DFT results

Mg3In4Bi5 in C2/m by r²SCAN+rVV10 -> average QTAIM atomic volume of Mg 8.4 Å3, average QTAIM atomic volume of In 28.6 Å3, average QTAIM atomic volume of Bi 40.6 Å3
YCuSnTe3 in P21/m by r²SCAN+rVV10 -> average QTAIM atomic volume of Y 16.2 Å3, average QTAIM atomic volume of Cu 15.1 Å3, average QTAIM atomic volume of Sn 25.2 Å3, average QTAIM atomic volume of Te 39.5 Å3
Pd$_{3}$Ca in #221 by r2SCAN -> average QTAIM atomic volume of Ca 11.3 Å3, average QTAIM atomic volume of Pd 19.0 Å3
VCoMg$_{30}$O$_{32}$ in #123 by r²SCAN+U -> average QTAIM atomic volume of Mg 4.5 Å3, average QTAIM atomic volume of Co 8.8 Å3, average QTAIM atomic volume of V 9.3 Å3, average QTAIM atomic volume of O 13.9 Å3